## BiThTe (space group P4/nmm, tetragonal)
r²SCAN+rVV10 results
ΔE$_f$: -1.1 eV per atom

## Be$_2$GeSiN$_4$ (space group I-4, tetragonal)
r2SCAN meta-GGA results
average volume per atom: 9 Å³ per atom